Calculations on Sr5Mg4In4 [I4/m] with r²SCAN yield a magnetic moment of 0.00 μB per atom.

With r²SCAN+U, we obtain for MgFeGe₂O₆ [P2₁/c] a magnetic moment of 0.00 μB per atom.

With r²SCAN+rVV10, we obtain for TlYCl₄ [C2/c] an electron density of states mass of 2.4 m_e, an effective density of conduction states at 300 K of 9.1e+19 per cm³, a distance to the next conduction band of 0.06 eV, a hole mass of 1.6 m_e, a hole density of states mass of 3.7 m_e and an effective density of valence states at 300 K of 1.8e+20 per cm³.

Calculations on SrZnGa3 [I-4m2] with r²SCAN yield a bulk modulus of 60 GPa.

In experiments on Gd (P63/mmc), the ordered moment is 6.44 μB (single crystal, for Gd, local 4f moment by spin density integration, below saturation at unstated measurement temperature, excludes conduction electron polarization, polarized neutron diffraction). With r²SCAN, we obtain for gadolinium metal (Gd) [Fm-3m] a largest spin moment within a sphere of 7.64 μB.

With r²SCAN, we obtain for NiPdPtZn [I-4m2] a mean Bader basin volume (Ni) of 10.7 Å³, a mean Bader basin volume (Pd) of 15.2 Å³, a mean Bader basin volume (Pt) of 18.1 Å³ and a mean Bader basin volume (Zn) of 10.3 Å³.

Calculations on lead indium tantalate (Pb₂InTaO₆) [C2/m] with r²SCAN shifted to the HSE06 gap + spin-orbit coupling yield a refractive index at 589 nm (along b) of 2.50, a refractive index at 589 nm (perpendicular to the ab plane) of 2.50 and a refractive index at 589 nm (along a) of 2.54.

With r²SCAN+rVV10, we obtain for AgBiSe3 [Cmcm] a band centre from the Fermi level (filled shells, Se 4p) of -3.29 eV.

With r²SCAN, we obtain for Ca₂MgZn₃Si₄ [P-4m2] a mean interband ε2 from 800 to 2500 nm of 11.

With r²SCAN+U, we obtain for Cu₂MgMn₄(PO₄)₆ [P1] a mean Bader charge (Cu) of 1.34 e, a mean Bader charge (Mg) of 1.78 e, a mean Bader charge (Mn) of 1.95 e, a mean Bader charge (P) of 3.89 e and a mean Bader charge (O) of -1.48 e.

Calculations on indium(III) sulfide (In₂S₃) [C2/m] with r²SCAN shifted to the HSE06 gap yield a theoretical onset above band gap of 0.20 eV, an onset of direct absorption at 10 per μm of 2.86 eV, a direct absorption at 589 nm of 1.7 per μm and an efficiency of an ideal solar cell 0.5 μm thick by direct absorption of 20.2 %.

With r²SCAN+rVV10, we obtain for Sn(SCN)F [Pnma] a gap slope with pressure of -112 meV/GPa, a theoretical gap slope with log volume of 1.81 eV, a theoretical least direct gap slope with log volume of 3.11 eV and a hydrostatic bulk modulus of 16.1 GPa.